Compound & Space group & Case & Method & Remark & Result \\
\hline
VRh6Al & P4/mmm & neutral H interstitial, 32-atom cell & r2SCAN & - & electronic density of states near the Fermi level (within about 0.4 eV) 0.724 states/eV per atom \\
fct PtCo & - & iridium substituting for platinum (IrPt), 12.5% Ir substitution & PBEsol & - & electronic density of states near the Fermi level (within about 0.4 eV) 1.252 states/eV per atom; near-EF spin polarization -39.67 %; total spin moment per cell 17.9 Bohr magnetons; highest spin magnetic moment among all atomic sites 1.851 Bohr magnetons \\
zirconium nickel silicide ZrNiSi & Imm2, no. 44 & - & HSE06 & - & electronic density of states near the Fermi level (within about 0.4 eV) 0.438 states/eV per atom \\
B2 iron monosilicide & - & - & optB88-vdW & doubtful: the average over energy may be far from the value at the Fermi level itself, and can even change the other way & electronic density of states near the Fermi level (within about 0.4 eV) 0.476 states/eV per atom \\